Calculated properties

With r2SCAN meta-GGA, we obtain for SrZrZn4 (P6/mmm) a free-carrier plasma frequency of 3.56 eV, a v_F,rms of 5.14 ×10⁵ m/s, a resistivity–mean free path product (ρλ) of 20.9 ×10⁻¹⁶ Ω m², a minimum plasma frequency of 2.09 eV, a max. plasma freq. of 4.11 eV and a ρλ product along the best axis of 16.3 ×10⁻¹⁶ Ω m².

With r2SCAN meta-GGA, we obtain for TaNi9Sn2 (P4/mmm) a free-carrier plasma frequency of 2.02 eV, a v_F,rms of 2.42 ×10⁵ m/s, a resistivity–mean free path product (ρλ) of 30.9 ×10⁻¹⁶ Ω m², a minimum plasma frequency of 1.23 eV, a max. plasma freq. of 2.31 eV and a ρλ product along the best axis of 24.3 ×10⁻¹⁶ Ω m².

Calculations on MgIr4Si6 (I-42m) with r2SCAN meta-GGA yield a free-carrier plasma frequency of 3.22 eV, a v_F,rms of 7.44 ×10⁵ m/s, a resistivity–mean free path product (ρλ) of 36.0 ×10⁻¹⁶ Ω m², a minimum plasma frequency of 1.69 eV, a max. plasma freq. of 3.76 eV and a ρλ product along the best axis of 26.3 ×10⁻¹⁶ Ω m².

Calculations on LaPd3Zn9 (C2/m) with r2SCAN meta-GGA yield a free-carrier plasma frequency of 4.41 eV, a v_F,rms of 5.06 ×10⁵ m/s, a resistivity–mean free path product (ρλ) of 13.9 ×10⁻¹⁶ Ω m², a minimum plasma frequency of 4.12 eV, a max. plasma freq. of 4.66 eV and a ρλ product along the best axis of 12.7 ×10⁻¹⁶ Ω m².

Calculations on CaW3O9 (P21/m) with r2SCAN+U yield a free-carrier plasma frequency of 2.30 eV, a v_F,rms of 4.92 ×10⁵ m/s, a resistivity–mean free path product (ρλ) of 51.6 ×10⁻¹⁶ Ω m², a minimum plasma frequency of 0.62 eV, a max. plasma freq. of 3.70 eV and a ρλ product along the best axis of 23.4 ×10⁻¹⁶ Ω m².

With r2SCAN meta-GGA, we obtain for Ti5RhPd4 (P4/mmm) a free-carrier plasma frequency of 4.09 eV, a v_F,rms of 3.30 ×10⁵ m/s, a resistivity–mean free path product (ρλ) of 10.3 ×10⁻¹⁶ Ω m², a minimum plasma frequency of 3.64 eV, a max. plasma freq. of 4.29 eV and a ρλ product along the best axis of 9.23 ×10⁻¹⁶ Ω m².

Calculations on HfSe (P63/mmc) with r2SCAN meta-GGA yield a free-carrier plasma frequency of 3.56 eV, a v_F,rms of 5.84 ×10⁵ m/s, a resistivity–mean free path product (ρλ) of 25.7 ×10⁻¹⁶ Ω m², a minimum plasma frequency of 3.53 eV, a max. plasma freq. of 3.61 eV and a ρλ product along the best axis of 24.3 ×10⁻¹⁶ Ω m².

With r2SCAN meta-GGA, we obtain for Ag6GeF12 (R-3) a free-carrier plasma frequency of 0.58 eV, a v_F,rms of 0.68 ×10⁵ m/s, a resistivity–mean free path product (ρλ) of 105 ×10⁻¹⁶ Ω m², a minimum plasma frequency of 0.31 eV, a max. plasma freq. of 0.68 eV and a ρλ product along the best axis of 78.1 ×10⁻¹⁶ Ω m².

With r2SCAN meta-GGA, we obtain for Ba2Zn2GeSi (P4mm) a free-carrier plasma frequency of 2.39 eV, a v_F,rms of 7.18 ×10⁵ m/s, a resistivity–mean free path product (ρλ) of 64.1 ×10⁻¹⁶ Ω m², a minimum plasma frequency of 0.63 eV, a max. plasma freq. of 2.90 eV and a ρλ product along the best axis of 44.0 ×10⁻¹⁶ Ω m².

Calculations on La3Zn2Ga9 (Immm) with r2SCAN meta-GGA yield a free-carrier plasma frequency of 3.93 eV, a v_F,rms of 6.41 ×10⁵ m/s, a resistivity–mean free path product (ρλ) of 22.6 ×10⁻¹⁶ Ω m², a minimum plasma frequency of 3.81 eV, a max. plasma freq. of 4.09 eV and a ρλ product along the best axis of 19.9 ×10⁻¹⁶ Ω m².

Calculations on Y2In5Sn (Pbam) with r2SCAN meta-GGA yield a free-carrier plasma frequency of 5.22 eV, a v_F,rms of 8.07 ×10⁵ m/s, a resistivity–mean free path product (ρλ) of 15.9 ×10⁻¹⁶ Ω m², a minimum plasma frequency of 4.98 eV, a max. plasma freq. of 5.51 eV and a ρλ product along the best axis of 14.8 ×10⁻¹⁶ Ω m².

Calculations on Hf3Co6Ga2 (Im-3m) with r2SCAN meta-GGA yield a free-carrier plasma frequency of 2.23 eV, a v_F,rms of 1.51 ×10⁵ m/s, a resistivity–mean free path product (ρλ) of 18.5 ×10⁻¹⁶ Ω m² and a spin polarization of the current of 49 %.

Calculations on Fe3Pd3Pt2 (Cmmm) with r2SCAN meta-GGA yield a free-carrier plasma frequency of 5.75 eV, a v_F,rms of 5.94 ×10⁵ m/s, a resistivity–mean free path product (ρλ) of 11.3 ×10⁻¹⁶ Ω m², a minimum plasma frequency of 5.64 eV, a max. plasma freq. of 5.90 eV and a ρλ product along the best axis of 9.98 ×10⁻¹⁶ Ω m².

With r2SCAN meta-GGA, we obtain for Y4PtGe8 (Pmm2) a free-carrier plasma frequency of 4.15 eV, a v_F,rms of 6.64 ×10⁵ m/s, a resistivity–mean free path product (ρλ) of 20.3 ×10⁻¹⁶ Ω m², a minimum plasma frequency of 2.02 eV, a max. plasma freq. of 5.01 eV and a ρλ product along the best axis of 14.4 ×10⁻¹⁶ Ω m².

With r2SCAN meta-GGA, we obtain for La3Ga2 (P4/mbm) a free-carrier plasma frequency of 3.00 eV, a v_F,rms of 3.36 ×10⁵ m/s, a resistivity–mean free path product (ρλ) of 19.9 ×10⁻¹⁶ Ω m², a minimum plasma frequency of 2.33 eV, a max. plasma freq. of 3.28 eV and a ρλ product along the best axis of 16.8 ×10⁻¹⁶ Ω m².

Calculations on MgPdSn (P-62m) with r2SCAN meta-GGA yield a free-carrier plasma frequency of 5.03 eV, a v_F,rms of 7.99 ×10⁵ m/s, a resistivity–mean free path product (ρλ) of 16.5 ×10⁻¹⁶ Ω m², a minimum plasma frequency of 4.68 eV, a max. plasma freq. of 5.68 eV and a ρλ product along the best axis of 12.4 ×10⁻¹⁶ Ω m².

Calculations on Ti6NbZn5 (Cmmm) with r2SCAN meta-GGA yield a free-carrier plasma frequency of 1.71 eV, a v_F,rms of 1.59 ×10⁵ m/s, a resistivity–mean free path product (ρλ) of 29.6 ×10⁻¹⁶ Ω m², a minimum plasma frequency of 1.15 eV, a max. plasma freq. of 2.20 eV and a ρλ product along the best axis of 19.0 ×10⁻¹⁶ Ω m².

Calculations on Mg5AgAu2In2 (P4/mbm) with r2SCAN meta-GGA yield a free-carrier plasma frequency of 5.83 eV, a v_F,rms of 9.17 ×10⁵ m/s, a resistivity–mean free path product (ρλ) of 14.3 ×10⁻¹⁶ Ω m², a minimum plasma frequency of 5.61 eV, a max. plasma freq. of 6.23 eV and a ρλ product along the best axis of 11.9 ×10⁻¹⁶ Ω m².

With r2SCAN meta-GGA, we obtain for La2Pt3ZnSi4 (P-4m2) a free-carrier plasma frequency of 4.65 eV, a v_F,rms of 6.71 ×10⁵ m/s, a resistivity–mean free path product (ρλ) of 16.0 ×10⁻¹⁶ Ω m², a minimum plasma frequency of 2.53 eV, a max. plasma freq. of 5.40 eV and a ρλ product along the best axis of 12.1 ×10⁻¹⁶ Ω m².

Calculations on Sr3Mg4Au4 (Immm) with r2SCAN meta-GGA yield a free-carrier plasma frequency of 3.46 eV, a v_F,rms of 5.12 ×10⁵ m/s, a resistivity–mean free path product (ρλ) of 23.1 ×10⁻¹⁶ Ω m², a minimum plasma frequency of 3.03 eV, a max. plasma freq. of 4.16 eV and a ρλ product along the best axis of 16.9 ×10⁻¹⁶ Ω m².

With r2SCAN meta-GGA, we obtain for Mg3Al (Imm2) a free-carrier plasma frequency of 7.61 eV, a v_F,rms of 10.9 ×10⁵ m/s, a resistivity–mean free path product (ρλ) of 9.78 ×10⁻¹⁶ Ω m², a minimum plasma frequency of 7.48 eV, a max. plasma freq. of 7.81 eV and a ρλ product along the best axis of 9.19 ×10⁻¹⁶ Ω m².

With r2SCAN meta-GGA, we obtain for Ba3Ag3Sn8 (C2/m) a free-carrier plasma frequency of 3.26 eV, a v_F,rms of 6.18 ×10⁵ m/s, a resistivity–mean free path product (ρλ) of 31.6 ×10⁻¹⁶ Ω m², a minimum plasma frequency of 1.70 eV, a max. plasma freq. of 4.02 eV and a ρλ product along the best axis of 22.7 ×10⁻¹⁶ Ω m².

Calculations on Ti8Al4CN3 (P-3m1) with r2SCAN meta-GGA yield a free-carrier plasma frequency of 3.19 eV, a v_F,rms of 3.36 ×10⁵ m/s, a resistivity–mean free path product (ρλ) of 18.0 ×10⁻¹⁶ Ω m², a minimum plasma frequency of 2.16 eV, a max. plasma freq. of 3.60 eV and a ρλ product along the best axis of 14.9 ×10⁻¹⁶ Ω m².

With r2SCAN meta-GGA, we obtain for Zr4MnN2 (Cmcm) a free-carrier plasma frequency of 2.39 eV, a v_F,rms of 2.84 ×10⁵ m/s, a resistivity–mean free path product (ρλ) of 25.5 ×10⁻¹⁶ Ω m², a minimum plasma frequency of 1.46 eV, a max. plasma freq. of 3.39 eV and a ρλ product along the best axis of 13.6 ×10⁻¹⁶ Ω m².